Simulation summary

| Crystal | System | Theory | Remark | C-H distance in the transition state (breaking bond) [Å] | Magnitude of the transition state's imaginary frequency (rigid slab) [cm-1] | Net Bader charge on the adsorbate in the transition state [e] | Zero-point correction to the forward barrier [eV] |
|---|---|---|---|---|---|---|---|
| the reaction CH3CHCH2* → CH2CHCH2* + H* on Al-terminated NiAl(100) | - | rev-vdW-DF2 | - | 1.73 | 656 | -1.47 | -0.15 |
| bond scission in C₂H₄* yielding CH₂CH* + H* on Si-terminated HfSi(210) (axes chosen so that b < c < a) | - | rev-vdW-DF2 | - | 1.66 | 1000 | -0.97 | -0.20 |
| CH₃C(CH)CH₃(ads) → CH₃C(C)CH₃(ads) + H(ads) on Al-terminated D023-ZrAl₃(110) | - | rev-vdW-DF2 | - | 1.65 | 947 | -1.85 | -0.19 |
| reaction Ru(CH2CHCHCH2)(PhEt)* → Ru(CH2CHCCH2)(PhEt)* + H* on Ru(10-15) precovered with 11.8 H per nm² | 1.69 nm² cell, PhEt: ethylbenzene | rev-vdW-DF2 | - | 1.71 | 582 | -0.40 | -0.18 |
| reaction Cu(P(CH3)3)(Cp)* → Cu(cyclo[CCHCHCHCH])(P(CH3)3)* + H* on Al-terminated θ-CuAl2(001) precovered with 2.7 CH3CH(CH2)CH3 per nm² | 1.83 nm² cell | rev-vdW-DF2 | the barrier may be far too high, as the path may not begin at the reactant's lowest pose; the surface itself rearranges; the search may have missed a lower arrangement of the layer | 1.55 | 1211 | -1.57 | -0.17 |
| HCHO* dissociation to HCO* + H* at the (100) surface of rhodium | - | rev-vdW-DF2 | - | 1.50 | 720 | -0.51 | -0.09 |
| the reaction Ir(hfac)(CO)2* → Ir(CF3C(O)CC(CF3)O)(CO)2* + H* on Ir(111) precovered with 7.4 Si per nm² | 1.61 nm² cell, hfac: hexafluoroacetylacetonate | rev-vdW-DF2 | the surface itself rearranges | 1.81 | 1287 | -2.76 | -0.22 |
| the reaction CH3CH2NCH2* → CH2CH2NCH2* + H* on Al-terminated Ni2Al3(10-11) | - | rev-vdW-DF2 | - | 1.49 | 1304 | -2.35 | -0.20 |
| HCOO* dissociation to CO₂* + H* at the (111) surface of platinum | - | rev-vdW-DF2 | - | 1.23 | 167 | -0.43 | -0.13 |
| loss of one H atom from adsorbed CH₂CN to the Al/Ru-terminated RuAl(110) surface, leaving CHCN* and H* | - | rev-vdW-DF2 | - | 1.55 | 866 | -1.30 | -0.18 |
| decomposition of surface-bound HCHO to surface-bound HCO and H on Mo(110) with 2.7 coadsorbed CH₂CHCH₂ per nm² | 1.12 nm² cell | rev-vdW-DF2 | - | 1.48 | 935 | -1.09 | -0.12 |